baddeleyite-type hafnia, silicon–tungsten defect pair (SiHf–WHf), charge state -2, total spin 1, approximate point group C1 / HSE06 hybrid DFT (remark: may be spin-contaminated) / net spin magnetization summed over all Hf sites: 0.05 electrons / net spin magnetization summed over all O sites: 0.28 electrons / net spin magnetization summed over all Si sites: -0.60 electrons / net spin magnetization summed over all W sites: 2.27 electrons
bilayer of WSiGeN4 (N-Ge-N-W-N-Si-N from the bottom) on WSi2N4 sliding from AbBcBbA BaAcAaB to AbBcBbA CbBaBbC stacking, sites labeled bottom to top, uppercase for anions and lowercase for cations, strained to the same lattice parameter / DFT-LDA (remark: not checked against measurements; the LDA lacks long-range dispersion) / interlayer binding energy (in AbBcBbA BaAcAaB stacking): 12.68 meV/Å²
reaction NiCl2* → NiCl* + Cl* on Ni/Si-terminated NiSi(111) precovered with 6.9 Cl per nm², surface cell area 1.16 nm² / RPBE//rev-vdW-DF2 (remark: this method puts whole depositions too far uphill; the layer rearranges into a higher form than its reference, and a lower one may exist) / ΔE of reaction with adsorbates at infinite separation: -0.73 eV
GaP (space group F-43m), in shear on (111) along [-1-12], other stresses relaxed / RPBE (remark: the same calculation in r2SCAN missed its lab check) / ideal shear strength (ISS) taken as the first peak in true stress: 11.5 GPa
clean Mo(110) surface, C atom (bonded to O and 2 C, and to Mo of the surface; one of 2 alike) of intact adsorbed 2,2,6,6-tetramethyl-3,5-heptanedione (enol), θ = 0.65 nm⁻² / r2SCAN+rVV10 / length of the C–O bond: 1.42 angstrom / smallest bonded C–C distance: 1.46 angstrom / maximum C–C bond length: 1.54 angstrom / C(adsorbate)-Mo(surface) bond distance: 2.18 angstrom / height above the topmost non-hydrogen atom of the adsorbate-free surface: 2.1 angstrom
hydroxylated α-Al2O3(0001), with 15.3 bridging OH per nm², C atom (bonded to 3 H and N; one of 8 alike) of intact adsorbed Zr(NMe2)4, coverage 0.73 per nm² / HSE06 ΔSCF on r2SCAN+rVV10 geometries (remark: not checked against measurements) / C 1s core-level shift (CLS) vs. gas-phase Zr(NMe2)4 C bonded to 3 H and N, mean of 8 alike atoms: -1.23 eV
α-quartz germania (space group P3121, No. 152), vacancy–hydrogen defect pair (v_O–H_i), charge +1, C1 symmetry, local vibrational mode: the 3rd highest of 4, a bend or wag of H across its bond to O, in a phonon gap / RPBE at r2SCAN's lattice (remark: its lab check passed, but had no case like this) / ω_harm: 707 cm⁻¹
the reaction Rh(cod)(Cp)* → Rh(cod)* + (Cp)* on Rh(211) precovered with 7.9 O per nm², 1.78 nm² cell, cod: 1,5-cyclooctadiene / r2SCAN+rVV10//rev-vdW-DF2 (remark: the same calculation in rev-vdW-DF2 missed its lab check on clean surfaces' barriers; the layer rearranges into a higher form than its reference, and a lower one may exist; the slab's lower magnetic state isn't used) / ETS relative to the gas-phase reactant: -1.51 eV / change in transition-state energy from the clean surface, with both energies relative to the gas: 1.94 eV
otherwise adsorbate-free Al0.5Ga0.5N(10-10) surface, reaction CH3* + H* → CH4(g) (recombinative desorption) at two bonded surface atoms (Ga-CH3 and N-H), 1.27 nm² surface cell / transition-state theory on HSE06-D3(BJ)//r2SCAN+rVV10 (remark: r2SCAN+rVV10 missed its lab check on barriers; one random arrangement of the alloy) / log10 k (k in s⁻¹) at 700 °C: 1.2 / log10 k (k in s⁻¹) at 900 °C: 3.2 / log10 k (k in s⁻¹) at 1100 °C: 4.7
interstitially dissolved H in the subsurface region of TiSi(210) terminated by Si and Ti, axes b < c < a, the most weakly bound atom of an adsorbed layer of 10.3 H atoms/nm² (10 per cell), with the others left on the surface, most stable site up to 2.15 Å deep / rev-vdW-DF2 / greatest distance moved by a host atom under the combined influence of the cell's H atoms: 0.27 angstrom / host deformation energy E_def (per cell, all H atoms combined): 0.63 eV
In-Ga-Zn oxide (amorphous, 1:4:1 metal atomic ratio), Ga atom (bonded to 4 O; 3.05 Å from the defect) at interstitial H (charge +1; as a hydroxyl; nearest metals Ga at 2.4 Å, Ga at 2.4 Å, Ga at 2.8 Å, Zn at 3.0 Å and Ga at 3.1 Å) / HSE06 on r2SCAN geometries (remark: such values missed their lab check; a learned potential made the glass) / ⁷¹Ga quadrupole coupling C_Q (eQV_zz/h): -11.6 MHz
β-Ga2O3 (space group C2/m), Cr on Ga's site, octahedral Ga site, charge +1, 2 unpaired electrons, no free-carrier scattering, 1e20 defects/cm³ / HSE06 (partly with r2SCAN force constants) + T-matrix and Boltzmann transport (remark: the same calculation in r2SCAN missed its lab check on dopants that give free carriers; the defect's scattering is probably a little low; leaves out scattering by the defect's spin or reorientation; the change in the bonds probably reaches beyond the atoms calculated; the longest shear waves are probably too slow) / average rate of phonon scattering by defects at 1 THz from bond-stiffness changes alone: 1.2 ns⁻¹
amorphous In-Ga-Zn oxide (In:Ga:Zn = 10:1:1), In atom (with a share of the trapped electrons; neighbours O at 2.06, 2.15, 2.30 and 2.40 Å; H at 1.75 Å; nearest metal Ga at 3.24 Å; 1.75 Å from the defect) at an O vacancy with one H 2.7 Å away (charge -1; as H on metal; the missing O was bonded to 3 In; the metals nearest to the vacant site are Ga at 1.6 Å, In at 2.1 Å, In at 2.1 Å, In at 2.2 Å and In at 3.9 Å) / LAK ΔSCF on r2SCAN geometries (remark: not checked against measurements; a learned potential made the glass; it may ionize in a larger cell; metals trap two of the electrons, and in HSE06 such forms are almost never as stable as charge +1; without the cell's charged background, about 0.2 eV higher per unit of positive charge) / EB(In 3d) − ⟨EB(In 3d, defect-free film)⟩: -0.06 eV
Al3Ni2 (space group P-3m1, No. 164), vacancy-mediated migration of lanthanum, replacing nickel, with a nickel-site vacancy as its partner / RPBE on r2SCAN geometries (remark: the same calculation in r2SCAN missed its lab check; an upper bound) / activation energy of diffusion at a fixed vacancy concentration: 1.79 eV
atomic C adsorbed on Al-terminated γ-TiAl(110) precovered with 13.9 N per nm², 1.37 nm² cell / rev-vdW-DF2 (remark: the surface itself rearranges; the layer rearranges into a higher form than its reference, and a lower one may exist; the layer has a lower arrangement that the search missed; may include a further rebuilding of the surface) / adsorption-induced work function change: -0.09 eV / ω_max of the adsorbate (harmonic): 680 cm⁻¹
bare tetragonal SrTiO3(001), TiO2-ended, ordered monolayer of the alcohol C12H26O (R-OH → RO* + H*, R = dodecyl, H* on a surface anion), Γ = 4.95 molecules nm⁻², 3/cell / rev-vdW-DF2 (remark: this kind of calculation missed its lab check; protons moved, so the layer isn't quite the equation's product) / monolayer thickness d between the uppermost atoms of the uncoated substrate and of the molecules, neglecting H: 14.8 angstrom
amorphous In-Ga-O with In:Ga = 1:1, O atom (bonded to 3 In and 1 Ga; 2.42 Å from the defect) at interstitial H (charge -1; as H on metal; nearest metals Ga at 1.6 Å, In at 2.0 Å, Ga at 2.7 Å, In at 2.7 Å and Ga at 3.3 Å) / r2SCAN meta-GGA (remark: not checked against measurements; a learned potential made the glass; usually not the lowest form at this charge; without the cell's charged background, about 0.2 eV higher per unit of positive charge; with the core hole its sign may differ) / O 1s binding energy shift in the initial-state approximation, relative to the O mean in the pristine film: 0.16 eV / O 1s binding energy shift in the initial-state approximation, relative to the same atom without the defect: -0.22 eV
the aqueous cleavage of the Si-N bond of SiF3-NHSi(CH3)3 (a cluster model of SiCN) by HF, 3 further explicit waters, etchant at 1 mol/L, associative path / ωB97M-V/C-PCM//B3LYP-D4 (remark: this method missed its lab check; in ωB97M-V/SMD it lies below a neighboring minimum, so is no barrier from that side) / ΔG‡(TS2, H transfer) measured from the separated reactants at 25 °C: 15.3 kJ mol⁻¹
4H-silicon carbide, magnesium–vacancy defect pair (MgSi–VSi), on two quasi-cubic Si lattice sites, total spin moment 1 μB in the -1 charge state and 2 μB in the -2 charge state, a metastable rather than ground state in the -2 charge state / HSE06 + one-dimensional multiphonon theory (remark: the same atoms are lower as another defect; may be a broken-symmetry spin state; the spin is unsure; the pair isn't bound at some charges; other routes probably dominate; such values missed their lab check badly, and real capture can be far faster) / direct NMP electron capture cross section, 300 K, charge state -1: 3e-23 cm² / direct NMP electron capture cross section, 150 K, charge state -1: 5.2e-24 cm² / direct NMP electron capture cross section, 450 K, charge state -1: 1.1e-22 cm² / direct multiphonon electron capture coefficient at room temperature for the defect in charge state -1: 5.9e-16 cm³/s / local Arrhenius activation energy of the electron-capture cross-section σn at about 300 K, trap charge -1 before capture: 0.07 eV
diamond-cubic Ge (space group Fd-3m), Ta on Ge's site, charge -1, 2 unpaired electrons / r2SCAN + T-matrix (remark: not checked against measurements; leaves out scattering by the defect's spin or reorientation) / lowest resonant phonon-scattering frequency, sharp or broad, from the scattering phase shifts: 1.9 THz
β-ZrF4(100), ligand transfer F* + AlCl(CH3)2 → CH3* + AlFCl(CH3), which hands CH3 to a top Zr atom (originally bonded to 6 F; already with 1 CH3 in place of as many F), 1.54 nm² cell / RPBE//r2SCAN+rVV10 (remark: not checked against measurements; the product has a lower form) / overall reaction energy, separated reactants to separated products: 1.15 eV / energy to desorb the gaseous product: 0.13 eV
the gas-phase ion-pair formation e⁻ + CrO2(OH)(OtBu) → CrO2(OtBu)⁺ + OH⁻ + e⁻ / B2GP-PLYP-D3(BJ)//ωB97X-D3(BJ) (remark: not checked against measurements) / thermochemical threshold at 0 K: 10.79 eV
single In adatom on Si(100)-(2×1), with one OH and one H on each dimer, and every OH on the same side of the row / transition-state theory on r2SCAN+rVV10 (remark: this method missed its lab check on barriers; the search for paths was incomplete; may depend on the cell and k-mesh) / per-path rate constant for hopping in the direction with the second-lowest barrier at 25 °C: 26 s⁻¹ / per-path rate constant for hopping in the direction with the second-lowest barrier at 100 °C: 3700 s⁻¹ / per-path rate constant for hopping in the direction with the second-lowest barrier at 250 °C: 1e+06 s⁻¹ / per-path rate constant for hopping in the direction with the second-lowest barrier at 400 °C: 2.3e+07 s⁻¹
m-zirconium dioxide, beryllium replacing zirconium (BeZr) / DD-RSH-CAM / trap level Et − Ev (+1/+2): 1.94 eV